[r2SCAN] In3AlSb4 [Pmm2, orthorhombic]: ΔE_f = -0.24 eV per atom
[rVV10] Hf3TeSe [Cmcm, orthorhombic]: ΔE_f = -0.69 eV per atom
[LDA] MgZnAl [P-62m, hexagonal]: ΔE_f = -0.08 eV per atom
[SCAN] Y2CuAu [Fm-3m]: ΔE_f = -0.74 eV per atom
[WC] Ba4N2ClI [R-3m, rhombohedral] (remark: doubtful: it includes the strain energy of another functional's geometry): ΔE_f = -1.31 eV per atom
[r2SCAN] CuAg2SnSe4 [I-4, tetragonal]: ΔE_f = -0.27 eV per atom
[SevenNet-l3i5 (machine-learned potential)] NaRb2TeF [P4/mmm, tetragonal]: ΔE_f = -1.60 eV per atom
[LDA] Ba3BPO3 [P63/mmc]: ΔE_f = -2.60 eV per atom
[LDA] MgZn5S4Se2 [P3m1, trigonal] (remark: doubtful: it includes the strain energy of another functional's geometry): ΔE_f = -0.88 eV per atom
[HSE06] TiPt4Al3 [I4/mmm, tetragonal]: ΔE_f = -1.11 eV per atom
[HSE06] ZrGa2Si [P4/mmm, tetragonal]: ΔE_f = -0.37 eV per atom
[LDA] HfAuAl [P-6m2]: ΔE_f = -0.61 eV per atom